First-principles data

Within DFT-r2SCAN, an In atom (bonded to 5 O; 3.20 Å from the defect) at interstitial H (charge -1; as H on metal; nearest metals Zn at 1.6 Å, Zn at 1.7 Å, In at 3.2 Å, In at 3.2 Å and Ga at 3.3 Å) in amorphous InGaZnO4 (remark: not checked against measurements; a learned potential made the glass; usually not the lowest form at this charge; without the cell's charged background, about 0.2 eV higher per unit of positive charge; with the core hole its sign may differ) is found to have a ΔEB(In 1s, initial state) with respect to the pristine-film In average of 0.39 eV and a defect-induced initial-state shift in the In 1s binding energy of the same atom of 0.00 eV.